Crystal	Functional	Remark	Result
rhombohedral CuAlO₂(011̄2)/tetragonal Ba₂ZrO₄(001)	r2SCAN+rVV10	-	W_sep 0.98 J/m2; shortest distance across the interface 1.91 Å; interfacial dipole shift 2.50 eV
cubic Fe(110)/rhombohedral NiS(112̄0)	r2SCAN+rVV10	-	W_sep 3.13 J/m2; shortest distance across the interface 2.25 Å; work function of Fe minus that of NiS -0.61 eV
Sr(001)/MoSi₂(001) interface	r2SCAN+rVV10	this method failed its lab check	W_sep 2.07 J/m2; work of adhesion (capped at twice the metal surface energy) 0.84 J/m2; Young's contact angle 0 degrees
tetragonal V₃B₂(100)/Fe2P-type Pd₂Si(101̄0)	r2SCAN+rVV10	-	W_sep 4.36 J/m2; shortest distance across the interface 2.06 Å; work function of V₃B₂ minus that of Pd₂Si -1.09 eV